Q: What does r²SCAN+U+rVV10 give for SrMn2O4 (P2/c)?
A: The ρ_calc is 4.69 g/cc and the E_hull (compound itself excluded from the hull) is 41 meV per atom.

Q: What does r²SCAN+rVV10 give for Ba2Lu2S5 (Cmcm)?
A: The volume per atom is 26.3 A^3/atom.